First-principles data

[MACE-MPA-0+D3(BJ) (machine-learned potential)] (100) monoclinic InScO3 surface in No. 12, t_film = 17.2 Å: surface energy σ = 1.2 J m-2
[revPBE] Li2AgCl3 in Immm, (010) surface, 13.1 Å film (remark: doubtful: it includes the strain energy of another functional's geometry): surface energy σ = 0.0 J m-2
[DFT-PBE] (010) orthorhombic Pd4Co2Si3 surface in No. 38, t_film = 20.6 Å (remark: doubtful: it includes the strain energy of another functional's geometry): surface energy σ = 2.0 J m-2
[DFT-PBE] (001) monoclinic rhodium silicide surface in No. 14, t_film = 5.1 Å: surface energy σ = 1.4 J m-2